Simulation summary

When CrNiTe2 in P-3m1 (-1.5% uniaxial strain along [11-20]) is calculated with PBEsol, the DOS near EF (about ±0.2 eV) is 0.634 states/eV per atom, the average Fermi velocity is 3.925 10⁵ m/s, the spin polarization near the Fermi level is 35.82 %, the largest single-site spin moment (m_max) is 2.797 μ_B, the strain energy Es is 1.115 meV/atom and the uniaxial stress σ (positive in tension) is -1.299 GPa.